Calculations on GeSi<sub>2</sub>N<sub>4</sub> (P2<sub>1</sub>/m) with HSE06@PBE yield a calculated band gap of 5.21 eV.